First-principles data

Task: estimate the HSE result for Na₂CaNb₄O₈ in P6̄2m.
Answer: average volume per atom 11.6 Å³ per atom